First-principles data

According to DFT (PBEsol), tetragonal Ca$_{2}$Rb$_{3}$Cl$_{7}$ (I4/mmm) (ε$_{biax}$ = +2% in the (110) plane) has a hole effective mass (harmonic mean over directions) of 2.259 mₑ, an E$_{strained}$ − E$_{unstrained}$ of 2.317 meV per atom and an average in-plane stress (σ$_{xx}$ + σ$_{yy}$)/2 (tensile > 0) of 0.644 GPa.
According to SevenNet-l3i5 (machine-learned potential), tetragonal Ru$_{2}$CaSrO$_{6}$ (I$\bar{4}$2m) (ε$_{biax}$ = -0.5% in the (001) plane) has an E$_{strained}$ − E$_{unstrained}$ of 0.389 meV per atom and an average in-plane stress (σ$_{xx}$ + σ$_{yy}$)/2 (tensile > 0) of -1.014 GPa.